Task: estimate the r2SCAN result for WTaFe$_{2}$ (space group Fm$\bar{3}$m).
Answer: atomic volume 14.0 Å3/atom

Task: estimate the PET-OMat-S (machine-learned potential) result for a 2D form of Sn$_{2}$STe (under an in-plane biaxial strain of +4%) (remark: without LO-TO splitting).
Answer: highest optical phonon frequency at Γ 277 1/cm

Task: estimate the HSE06@PBE result for CsSrBr$_{3}$ (cesium strontium bromide) (space group P1) (pressure: 2 GPa).
Answer: calculated smallest direct gap 5.675 eV

Task: estimate the PBE0@PBE result for cubic potassium hexabromostannate (space group Fm$\bar{3}$m).
Answer: calculated bandgap energy 2.99 eV

Task: estimate the r2SCAN result for a 2D form of MoSe$_{2}$ (molybdenum diselenide).
Answer: mean 2D Young's modulus 109.6 N/m

Task: estimate the SevenNet-l3i5 (machine-learned potential) result for ScAlO3 (space group R3).
Answer: shear modulus (VRH average) 89.22 GPa, aggregate Young's modulus Y (VRH) 225.8 GPa, elastic stiffness coefficient c$_{11}$ 349.9 GPa, elastic stiffness coefficient c$_{12}$ 131.1 GPa, elastic stiffness coefficient c$_{13}$ 65.13 GPa and elastic stiffness coefficient c$_{33}$ 255.5 GPa
Measurements on ScAlO3 (perovskite, Pnma) find a shear modulus of 140 GPa (isotropic aggregate).

Q: What does HSE06 give for zincblende gallium phosphide (space group F$\bar{4}$3m)?
A: The calculated bandgap energy is 2.23 eV.
In experiments on it, the band gap is 2.24 eV (300 K).

Task: estimate the PBE0 result for MgZnGa$_{4}$O$_{8}$ (space group F$\bar{4}$3m).
Answer: calculated smallest direct gap 5.183 eV
In experiments on Zn0.5Mg0.5Ga2O4 (alloy, spinel, Fd-3m), the optical gap is 4.75 eV (single crystal, pseudo-direct, optical absorption).

Q: What does rSCAN give for Pt (platinum) (space group Fm$\bar{3}$m)?
A: The density of states within about 0.2 eV of the Fermi energy is 1.768 states/eV per atom and the mean magnitude of the group velocity on the Fermi surface is 4.188 10⁵ m/s.

Q: What does HSE06 give for CsLiTe2 (space group P63/mmc)?
A: The calculated bandgap energy is 0.78 eV.

Q: What does PBEsol give for InGaAl2P4 (space group P3m1)?
A: The unit-cell parameter a is 3.921 Å, the unit-cell edge length c is 12.94 Å, the ρ is 3.493 g cm⁻³, the ⟨d$_{NN}$⟩ is 2.384 Å, the shortest center-to-vertex distance in the Al coordination polyhedron is 2.359 Å and the longest Al bond length in the first coordination shell is 2.389 Å.

Q: What does PBE+D3(BJ) give for Sn$_{2}$S$_{2}$SeTe (space group P3m1)?
A: The density of states within about 0.2 eV of the Fermi energy is 0.533 states/eV per atom.